Computed values

Task: estimate the MS2 result for NbIrLi (P-62m).
Answer: average volume per atom 14.5 Å³ per atom

Q: What does r²SCAN+D3(BJ) give for Y2Cl2I3Br (P1)?
A: The calculated band gap is 3.38 eV.